Within HSE06 ΔSCF on r2SCAN geometries, an In atom (with a share of the trapped electrons; neighbours O at 2.19, 2.24, 2.28 and 2.38 Å; nearest metal In at 2.81 Å; 2.91 Å from the defect) at interstitial H (charge -1; as a hydroxyl; nearest metals Zn at 2.4 Å, In at 2.6 Å, In at 2.9 Å, In at 3.0 Å and In at 3.0 Å) in amorphous InZnO_x (In/Zn = 5/1) (remark: not checked against measurements; a learned potential made the glass; the structure isn't a minimum in HSE06; it may ionize in a larger cell; metals trap two of the electrons, and in HSE06 such forms are almost never as stable as charge +1; includes a lasting rearrangement of the glass; without the cell's charged background, about 0.2 eV higher per unit of positive charge) is found to have an In 3d chemical shift in binding energy, referenced to the average of all In sites in the defect-free film of -0.02 eV.

The band of the antisymmetric deformation of CH3 bonded to S (2 modes per cell) at the reacting site after the step OH* + MeSO3H → O3SMe* + H2O on hydroxylated monoclinic HfO2(-111), with 2.3 terminal OH and 2.3 bridging OH per nm² (1.3 nm² cell) was studied in rev-vdW-DF2 (remark: not checked against measurements; the product may have lower forms), where its infrared intensity per cell for polarization perpendicular to the surface equals 1.7 km/mol.

Within r2SCAN on HSE06 geometries, hafnium incorporated on the gallium sublattice in 3C-gallium phosphide (charge -1, spin 1, about C3v symmetry, nucleus: Ga with 4 P at 2.34 to 2.37 Å, 3.88 Å from the atom with the most spin, mean of 3 alike) (remark: the isotropic part lacks core polarization; in a test radical the isotropic part was over 25% off the all-electron value) is found to have a Fermi contact term for ⁶⁹Ga of 115 MHz and a ⁶⁹Ga anisotropic hyperfine parameter b (A∥ = a + 2b) of 1.82 MHz.

Within PBEsol + Kubo-Greenwood, randomly distributed substitutional Pd on Ir sites in cubic iridium (Fm-3m, #225) (2.9 defects per 100 lattice sites, static lattice, directionally averaged) (remark: spin-orbit coupling, which is left out, would probably raise it) is found to have a residual (zero-temperature) resistivity of 4.0 μΩ·cm and a specific residual resistivity of the defects ρ0/c of 1.4 μΩ cm per % of sites.

Within rev-vdW-DF2 on r2SCAN+rVV10 geometries, one Cl2 molecule in amorphous SiO2 of ordinary density, built by bond switching (at one cell's lowest site, centred 2.88 Å from the nearest atom of the undisturbed glass, closest contact Cl to O 3.10 Å) (remark: not checked against measurements; the glass is a bond-switching model) is found to have a solution energy (relative to the free gas, negative if bound) of -0.40 eV.

the reaction of adsorbed MoO2F2 with adsorbed Si to give adsorbed MoO2F and adsorbed SiF on Mo(110) pre-covered with 10.7 Si atoms per nm² (simulation cell of 1.12 nm² in the surface plane) was studied in r2SCAN+rVV10//rev-vdW-DF2 (remark: the same calculation in rev-vdW-DF2 missed its lab check on clean surfaces' barriers; the surface itself rearranges; an adsorbed state may be short-lived), where its activation energy Ea (reference: reactants adsorbed separately) equals 0.44 eV.

Within ωB97M-V//r2SCAN+rVV10, the reaction Y(OCH3)2* + F* → Y vacancy + YF(OCH3)2(g) at a top Y atom (originally bonded to 8 F) on YF3 (010) (lateral cell area of 1.66 nm²) (remark: not checked against measurements) is found to have a desorption energy of the etching product of 6.79 eV.

An O atom (neighbours Zn at 1.91 Å (which has 4 O), Zn at 1.93 Å (4 O), In at 2.15 Å (5 O); 3.14 Å from the defect) at an O vacancy (charge +2; the missing O was bonded to 1 In and 3 Zn; nearest metals Zn at 2.5 Å, In at 2.8 Å, Zn at 2.9 Å, Zn at 3.0 Å and Zn at 3.1 Å) in amorphous InZnO_x (In/Zn = 1/2) (spectrum broadened by 1 eV, photon energies calibrated using the experimental ZnO peak) was studied in r2SCAN with a full core hole (remark: such values missed their lab check; a learned potential made the glass), where its photon energy at which the O K-edge absorption cross section first reaches 0.25 Mb equals 530.96 eV, its centre of gravity of the oxygen K-edge X-ray absorption spectrum over 528–548 eV equals 538.70 eV, its O K-edge XANES peak energy (peak 1 of 4) equals 534.1 eV, its O K-edge XAS peak position (peak 2 of 4) equals 537.7 eV, its O K-edge absorption peak energy (3rd of 4 peaks) equals 539.5 eV and its 4th peak energy in O K-XANES (of 4 peaks) equals 544.7 eV.

Within HSE06 on r2SCAN geometries, a Ga atom (bonded to 4 O; to 5 O without the defect; 1.67 Å from the defect) at an O vacancy (charge +2; the missing O was bonded to 2 In and 2 Ga; nearest metals Ga at 1.7 Å, Ga at 2.2 Å, In at 2.5 Å, In at 2.9 Å and Ga at 3.1 Å) in amorphous InGaO_x (In/Ga = 1/5) (remark: such values missed their lab check; a learned potential made the glass; includes a lasting rearrangement of the glass; the sign means little, as η is near 1) is found to have a ⁷¹Ga QCC (C_Q) of 22.1 MHz.

the short-circuited Ir/o-Hf0.5Zr0.5O2/Ir heterostructure (polar Pca2_1 phase, all layers (111)-oriented) (6 cation planes thick, ordered alloy, fcc Ir strained to fit the film, abrupt single-domain model, polarization counted from cubic fluorite, with 1/2 O removed and 1/2 N added for each outermost cation at its top interface) was studied in r2SCAN+rVV10 (remark: not checked against measurements; such voltages were far off in lab checks, mostly with the wrong sign), where its internal bias voltage at zero displacement field (top minus bottom electron barrier height) equals -0.33 V.

Sr-substituted polar orthorhombic Hf0.5Zr0.5O2 with Sr on 3.12% of cation sites and 1.56% of the O sites vacant to compensate it (uniform cation-plane-crossing switching path through Pbcm (oxygen crosses), (001) film, ε_biax = -3%, one quasirandom Zr16Hf15SrO63 cell) was studied in r2SCAN+rVV10, where its average displacement of the anions with respect to the cations equals 0.667 Å and its anion effective charge Z_eff averaged over its displacement equals -1.94 e.

a Ge_2Si≡Ge• centre near the interface of SiO2 on relaxed Si0.25Ge0.75(001) (0.5 Å into the Si0.25Ge0.75 from interface 2, total charge 0, reaction: Ge-H + H2O → Ge-OH + H2) was studied in RPBE (remark: one path at one site in one model; the products have a lower arrangement; not checked against measurements), where its activation energy of the reverse reaction equals 0.98 eV and its energy of the final state relative to the initial state equals 1.00 eV.